Calculated properties

Q: What does r²SCAN+D3(BJ) give for tetragonal WSi2 (space group I4/mmm)?
A: The formation enthalpy is -0.4 eV/atom.
In the lab, WSi2 (I4/mmm) shows a formation enthalpy of -22.2 kcal/mol (298 K).

Q: What does PBE give for H2CaCdO2Cl2 (space group P3m1) (2 + 2 superlattice)?
A: The formation enthalpy is -1.6 eV/atom.

Task: estimate the revPBE result for hexagonal MnNiGe (space group P63/mmc, hexagonal) (remark: doubtful: it includes the strain energy of another functional's geometry).
Answer: formation enthalpy -0.2 eV/atom

Task: estimate the r2SCAN result for Fe4Co2AgAu (space group Pmmm) (1 + 1 superlattice) (remark: doubtful: it includes the strain energy of another functional's geometry).
Answer: formation enthalpy 0.1 eV/atom

Q: What does PET-OMat-S (machine-learned potential) give for a two-dimensional crystal of GeScSbSe4 (remark: doubtful: it includes the strain energy of another functional's geometry)?
A: The formation enthalpy is -0.4 eV/atom.

Q: What does PBEsol give for KLaHfTiO6 (space group Pmm2) (2 + 2 superlattice)?
A: The formation enthalpy is -3.3 eV/atom.

Q: What does rev-vdW-DF2 give for HfSSe (space group P3m1, trigonal)?
A: The formation enthalpy is -1.6 eV/atom.

Task: estimate the PET-OMAD-S (machine-learned potential) result for ordered In0.5Al0.5As0.5Sb0.5 (space group Pmm2, orthorhombic).
Answer: formation enthalpy -0.2 eV/atom

Q: What does r2SCAN give for the Hf-Al-Sn compound Hf6AlSn (space group Pm-3, cubic)?
A: The formation enthalpy is -0.2 eV/atom.

Task: estimate the PBEsol result for tantalum copper silver sulfide (Ta2CuAgS4) (space group P3m1, trigonal) (1/1 superlattice) (remark: doubtful: it includes the strain energy of another functional's geometry).
Answer: formation enthalpy -0.8 eV/atom

Q: What does SCAN give for SnPbSi4Ge6 (space group Pmm2, orthorhombic) (2/2 superlattice) (remark: doubtful: it includes the strain energy of another functional's geometry)?
A: The formation enthalpy is 0.1 eV/atom.

Q: What does PET-MAD-S 1.6+D3(BJ) (machine-learned potential) give for Sb2STeI2 (space group Pmn21)?
A: The formation enthalpy is -0.5 eV/atom.

Task: estimate the r2SCAN result for ordered Ta0.5Nb0.5W2 (space group Cmmm, orthorhombic) (1/1 superlattice).
Answer: formation enthalpy -0.1 eV/atom

Q: What does MACE-MPA-0 (machine-learned potential) give for ScGaAl2O6 (space group Cm) (2 + 2 superlattice) (remark: doubtful: it relaxed to a cell whose proportions differ from the given one's by over 8%)?
A: The formation enthalpy is -2.9 eV/atom.

Q: What does rSCAN give for Ta2SnPbS4 (space group P-3m1) (1 + 1 superlattice) (remark: doubtful: it includes the strain energy of another functional's geometry)?
A: The formation enthalpy is -1.0 eV/atom.

Q: What does SevenNet-l3i5 (machine-learned potential) give for MnCuCdAl (space group P4mm)?
A: The formation enthalpy is -0.1 eV/atom.